When a neutral antimony vacancy (V_Sb) in trigonal BaSb₂O₆ (#162) (periodic cell with 27 atoms) is calculated with PBE, the net spin moment of the cell is 5 μB and the largest spin moment on one atom is 0.718 μB.

When a (110) film of BaMg₂N₂ (~11 Å thick, indexed on the ordered crystal's axes, outermost Ba replaced by Ca) is calculated with r2SCAN, the ionization energy is 3.38 eV.

We ran LDA on a (111) film of Cu (t ≈ 10 Å, outermost Cu atoms replaced with In) and found that its work function is 3.27 eV.

When oxygen-site nitrogen (N_O) (5-fold site) in double perovskite Sr₂CuTeO₆ (with 8.33% nitrogen) is calculated with PBEsol (remark: doubtful: the moment doesn't fit the electron count, so bands are partly filled on this k-mesh), the calculated widest gap near the Fermi level is 0.879 eV and the calculated gap between filled and empty levels is 0.000 eV.